Relaxed structures from a DFT study of the gas-phase protolysis Ni(CH3O)Cl + CH3OH → Ni(CH3O)2 + HCl

They can include metastable forms and fragments. Learned potentials proposed many of the starting structures.

A free molecule (2 C, 6 H, 1 Ni and 2 O atoms, triplet), relaxed in ωB97X-D3(BJ):
11
pbc="F F F"
Ni 0.016 0.015 0.002
C -1.541 1.863 -1.706
H -0.927 1.633 -2.597
H -2.581 1.553 -1.918
H -1.537 2.958 -1.561
O -1.062 1.221 -0.562
C 1.538 -1.866 1.706
H 1.23 -1.352 2.635
H 1.133 -2.894 1.733
H 2.64 -1.936 1.703
O 1.092 -1.193 0.566

The reactants' complex (2 C, 1 Cl, 7 H, 1 Ni and 2 O atoms, triplet), relaxed in ωB97X-D3(BJ):
13
pbc="F F F"
Ni 1.11 0.549 -0.451
C -1.276 1.766 -1.184
H -1.808 2.51 -0.562
H -2.023 1.277 -1.837
H -0.573 2.321 -1.839
O -0.64 0.814 -0.368
Cl 3.163 0.389 -1.034
C -0.028 -1.699 1.276
H -0.901 -1.037 1.236
H -0.12 -2.467 0.492
H 0.051 -2.173 2.266
O 1.118 -0.863 1.042
H 1.926 -1.388 0.964
